compound & space group & case & method & result \\
\hline
InIr5 & No. 164 & - & MACE-MPA-0 (machine-learned potential) & formation energy 0.2 eV per atom \\
TaNbRu2Co2Al2 & P-4m2 & 1 + 1 superlattice & HSE06 & density of states within about 0.4 eV of the Fermi level 0.246 states/eV per atom; spin polarisation near the Fermi level 99.07 %; largest spin moment on one atom 1.489 μB \\
Ni2Pd2Si & No. 35 & 2/2 SL & PBEsol & volume 13 Å³ per atom \\
Co2InS2 & I4/mmm & - & MS-PBEl & magnetic moment 0.3 μB per atom \\